Simulation summary

Compound & Space group & Method & Shear modulus [GPa] & Modulus of elasticity in tension [GPa] \\
\hline
Hf$_2$Ta$_3$C$_5$ & I4/mmm & r2SCAN & 222 & 534 \\